When a pair of neutral Se and Pd atoms in vacuum (b = 0 trajectory on the lowest electronic state found, as a function of relative translational energy) is calculated with scalar-relativistic r2SCAN (remark: not checked against measurements), the minimum internuclear distance at a collision energy of 1 eV is 1.749 Å, the minimum internuclear distance at a collision energy of 3 eV is 1.682 Å, the minimum internuclear distance at a collision energy of 10 eV is 1.541 Å, the minimum internuclear distance at a collision energy of 30 eV is 1.352 Å, the minimum internuclear distance at a collision energy of 100 eV is 1.113 Å and the minimum internuclear distance at a collision energy of 300 eV is 0.888 Å.
We ran scalar-relativistic ωB97M-V on a pair of neutral Be and Sn atoms in vacuum (b = 0 trajectory on the lowest electronic state found, as a function of relative translational energy) (remark: not checked against measurements) and found that its minimum internuclear distance at a collision energy of 1000 eV is 0.3686 Å and its minimum internuclear distance at a collision energy of 3000 eV is 0.230 Å.